Simulation summary

Within PET-OMat-S (machine-learned potential), GaAl2BP4 (R3m) ((0001)-plane biaxial strain: -1.2%) is found to have an atomic volume of 18.2 Å³ per atom. Within r2SCAN, Cs5CuO2Te (P4/mmm) (pressure: 1.5 GPa) is found to have an atomic volume of 35.4 Å³ per atom.